Sr2Eu2P2O (I4/mmm)
functional: r²SCAN+rVV10
ΔH_f: -1.85 eV per atom

tetragonal NbNi9Sn2 (P4/mmm, no. 123)
functional: r2SCAN
ΔH_f: -0.18 eV per atom

tetragonal NiRhZnGe (I-4m2, no. 119)
functional: r2SCAN
ΔH_f: -0.33 eV per atom

monoclinic Y2Mo3Ge4 (P2_1/c, no. 14)
functional: r2SCAN
ΔH_f: -0.56 eV per atom

monoclinic Rb2CeCu3F12 (Cm, no. 8)
functional: r2SCAN
ΔH_f: -2.70 eV per atom

orthorhombic La3ScSe4 (Cmmm, no. 65)
functional: r²SCAN+rVV10
ΔH_f: -2.11 eV per atom

orthorhombic LaRuGa2 (Pnma, no. 62)
functional: r2SCAN
ΔH_f: -0.64 eV per atom

tetragonal Y2MgPd4Ga3 (P-4m2, no. 115)
functional: r2SCAN
ΔH_f: -0.81 eV per atom

tetragonal Sr2Ni4InAs3 (P-4m2, no. 115)
functional: r2SCAN
ΔH_f: -0.60 eV per atom

orthorhombic CsYbGaS3 (Cmcm, no. 63)
functional: r²SCAN+rVV10
ΔH_f: -1.62 eV per atom

Pd2IrTe4 (C2/m)
functional: r2SCAN
ΔH_f: -0.27 eV per atom

monoclinic Rb2TlSb (P2_1/m, no. 11)
functional: r²SCAN+rVV10
ΔH_f: -0.43 eV per atom

monoclinic Zr2NiAs (P2_1/m, no. 11)
functional: r2SCAN
ΔH_f: -0.93 eV per atom

monoclinic ScRhCl6 (C2, no. 5)
functional: r²SCAN+rVV10
ΔH_f: -1.71 eV per atom

cubic BaSrMgAg (F-43m, no. 216)
functional: r2SCAN
ΔH_f: -0.08 eV per atom

tetragonal Ti3Ir2Au (P4/mmm, no. 123)
functional: r2SCAN
ΔH_f: -0.77 eV per atom

MgPtCm2O6 (P21/c)
functional: r2SCAN
ΔH_f: -2.62 eV per atom

monoclinic NaYSn2Cl8 (P2/m, no. 10)
functional: r²SCAN+rVV10
ΔH_f: -1.82 eV per atom

Ra3Mo2O6N2 (R-3m)
functional: r2SCAN
ΔH_f: -2.29 eV per atom

trigonal CeThNi2Ge2 (P-3m1, no. 164)
functional: r2SCAN
ΔH_f: -0.78 eV per atom

SrRh2As2 (P4/nmm)
functional: r2SCAN
ΔH_f: -0.85 eV per atom

Ti4Ir3Cu (Fmmm)
functional: r2SCAN
ΔH_f: -0.75 eV per atom

orthorhombic Tl2U2S5 (Cmce, no. 64)
functional: r²SCAN+rVV10
ΔH_f: -1.35 eV per atom

tetragonal CaAg2GaS4 (I-42m, no. 121)
functional: r2SCAN
ΔH_f: -0.90 eV per atom

triclinic TlInH (P1, no. 1)
functional: r²SCAN+rVV10
ΔH_f: 0.06 eV per atom

Ba2CmF8 (C2/m)
functional: r2SCAN
ΔH_f: -3.90 eV per atom

monoclinic Tc2SbO6 (C2/c, no. 15)
functional: r2SCAN
ΔH_f: -1.57 eV per atom

rhombohedral Ca2Ir3Si (R-3m, no. 166)
functional: r2SCAN
ΔH_f: -0.69 eV per atom

tetragonal Ni12AlGe3 (P4/mmm, no. 123)
functional: r2SCAN
ΔH_f: -0.29 eV per atom

Ti6AuZn (Pm-3)
functional: r2SCAN
ΔH_f: -0.25 eV per atom

hexagonal Sc3Rh3GeAs2 (P-62m, no. 189)
functional: r2SCAN
ΔH_f: -1.22 eV per atom

tetragonal Zr2Cu2SnSiAs2 (P-4m2, no. 115)
functional: r2SCAN
ΔH_f: -0.58 eV per atom